DFT results

Crystal & Space group & System & Functional & Remark & Result \\
\hline
Bi₂STeCl₂ & P3m1 & - & r2SCAN+D3(BJ)-ATM & - & hole effective mass (harmonic mean over directions) 1.634 m_0 \\
rutile-type RuO₂ & - & applied [110]–[001] shear of +5.4% & r2SCAN meta-GGA & - & average nearest-neighbor distance 1.936 Å; minimum distance from O to its nearest neighbors 1.934 Å; maximum first-shell bond length around oxygen 2.005 Å \\
KBrF & I4/mmm & - & HSE06 hybrid DFT & - & calculated bandgap energy 3.33 eV \\
CsLiHfF6 & P312 & - & SevenNet-0 (machine-learned potential) & - & second-order elastic constant C44 9.34 GPa; ν_VRH 0.308; polycrystalline longitudinal sound velocity 2.839 km/s; shear sound speed (polycrystalline) 1.496 km/s; Debye temperature (elastic) 185.5 K \\
In₂Al₅As₄Sb₃ & R3m & - & r2SCAN meta-GGA & without LO-TO splitting & ω_max(Γ) 372 cm^-1 \\
InAl3P2SbAs & Amm2 & at 4.5 GPa & r2SCAN meta-GGA & - & lowest optical phonon frequency at Γ (imaginary shown as negative) 21.58 cm^-1 \\
AlSiS & R-3m & - & AFQMC & - & atomization energy per atom 4.503 eV/atom \\
CaMgVI₆ & P312 & - & HSE06+D3 & - & calculated bandgap energy 3.97 eV \\